PrCd3P3 (space group P63/mmc); GW (G0W0@r2SCAN) (remark: 4f levels left out); calculated least direct gap: 1.40 eV; quasiparticle weight at valence top: 0.77; quasiparticle weight at conduction bottom: 0.77